First-principles data

Q: What does r2SCAN give for Pt1 Ru3 (space group #221) (remark: doubtful)?
A: The mixing energy relative to Pt and Ru in the Fm-3m structure is -18.68 meV per atom.

Task: estimate the RPA@r2SCAN result for Pt1 Ru1 (space group #123).
Answer: mixing energy relative to Pt and Ru in the Fm-3m structure 21.69 meV per atom